First-principles data

With DFT-r2SCAN, we obtain for K2CoF2Br2 (space group C2/m) (-1% biaxial strain in the (001) plane) a volume of 22.4 Å³/atom.